Calculated properties

Th2Se5 (space group P42/nmc) | rev-vdW-DF2 | net magnetic moment: 0.00 μB/atom
Pd2PtTl3 (space group Cmmm) | phonons alone in r2SCAN, at 300 K | mean free path of electrons at 300 K in r2SCAN: 9.1 nm
Sc3Mg5Cu5Sn8 (space group R3m) | r²SCAN | volume: 21.8 Å³/atom
K2BiScO4 (space group C2/m) | r²SCAN | density: 5.31 g/cm³ | cohesive energy: 4.60 eV/atom
CeHfO4 (space group P21) | r²SCAN | largest coupling of a longitudinal thickness vibration: 4.6 % | largest longitudinal piezoelectric strain coefficient: 7.1 pC/N | largest longitudinal piezoelectric stress coefficient: 2.15 C/m² | largest transverse coefficient e31,f of a clamped film: 2.09 C/m² | largest longitudinal piezoelectric voltage coefficient: 22.2 mV m/N | largest harvesting figure e31,f²/ε: 14.2 GPa
Zr3HgAl (space group Cmmm) | linear response in r2SCAN | electron-phonon coupling λ in r2SCAN: 0.50
AgHgAuS2 (space group P-1) | r2SCAN+rVV10 | density: 8.32 g/cm³ | cohesive energy: 2.94 eV/atom
ThZrSb (space group I4/mmm) | r2SCAN+rVV10 | volume: 26.8 Å³/atom
Se6Br2 (space group C2) | r²SCAN | formation energy: -0.02 eV/atom
B4SeS3 (space group R-3m) | r2SCAN+rVV10 | net magnetic moment: 0.00 μB/atom
RhAsO (space group Pmn21) | GGA-PBE | net magnetic moment: 0.00 μB/atom
LaSeF (space group P63/mmc) | r2SCAN, of the electrons alone, at long wavelengths | refractive index: 2.404 | birefringence: 0.095
olivine-type Ca2SnS4 | an independent-particle absorption spectrum (r2SCAN+rVV10, shifted to HSE06's gap) | birefringence at 589 nm: 0.108 | refractive index at 589 nm: 2.23 | calculated height of the onset of absorption above the band gap: 0.00 eV
Y2TiSiO7 (space group Cm) | PBE0 | volume: 13.8 Å³/atom
SrAlSiH (space group P3m1) | r2SCAN+rVV10 with independent particles and r2SCAN+rVV10's gap | electronic permittivity by independent particles: 11.87 | spread of the onset of absorption between polarisations: 0.00 eV
LiCaAl3N4 (space group I41/a) | r2SCAN with independent particles and HSE06's gap | electronic permittivity by independent particles: 4.32 | Abbe number: 28.7 | spread of the onset of absorption between polarisations: 0.15 eV | absorption coefficient at 589 nm: 0.00 per μm
Li2BaMg2Si2 (space group R-3m) | HSE | calculated band gap: 0.00 eV
Na2PtO3 (space group C2/m) | HSE | calculated band gap: 3.17 eV
As4S4 (space group I-42m) | r2SCAN+D4 | quadrupole resonance frequency of ⁷⁵As: 93.6 MHz
NiSc2N2 (space group I4/mmm) | r²SCAN | formation energy: -1.61 eV/atom
Rb4Na2Zn2O5 (space group C2/m) | r2SCAN+rVV10 | calculated Kane energy of the transition across the least direct gap: 1.05 eV
Ga4P3SCl (space group Pmn21) | r2SCAN+D4 | holes' least distance to the next band, among the states near their edge: 0.20 eV | hole mass in the lightest direction: 0.14 mₑ | holes' distance to the next band at their edge: 0.27 eV | mean hole mass within the layers: 0.22 mₑ | distance from the electrons' edge to the other spin's: 0.00 eV | distance from the holes' edge to the other spin's: 0.00 eV
Tl2BaBr4 (space group Pmmn) | r2SCAN+rVV10 | calculated least direct gap: 2.89 eV
LuRhO3 perovskite | r²SCAN | volume: 11.1 Å³/atom
LiReCo3P12 (space group R-3) | r²SCAN | density: 5.11 g/cm³ | energy above competing phases: 78 meV/atom | cohesive energy: 4.20 eV/atom | states at Fermi level: 0.29 per eV per atom
Li2BaP2 (space group I4/mmm) | r2SCAN+rVV10 | volume: 19.7 Å³/atom
K2LaBrF4 (space group P4/mmm) | PBEsol, at 300 K with vibrations | volume at 300 K with vibrations by PBEsol: 20.69 Å³ per atom
Ba2VN3 (space group Cmce) | r2SCAN+rVV10 | volume: 18.2 Å³/atom
Li2Pt3 (space group R-3m) | r²SCAN | volume: 14.1 Å³/atom
NbIrSb (space group F-43m) | r²SCAN | net magnetic moment: 0.33 μB/atom
Mg2Cu (space group Pnma) | r2SCAN+rVV10, from the optical spectrum | plasma energy of the free electrons: 7.08 eV
Ta2AuN (space group P-6m2) | r²SCAN | net magnetic moment: 0.00 μB/atom